Simulation summary

1. Au₃Sn₂ (Fdd2, No. 43): r²SCAN R at λ = 450 nm 74 %, R at λ = 550 nm 76 %, R at λ = 633 nm 75 %, R at λ = 650 nm 75 %
2. A15 V3Ga (Pm-3n): r²SCAN optical dielectric constant (real part, 633 nm) 7.2, ε2 at 633 nm 28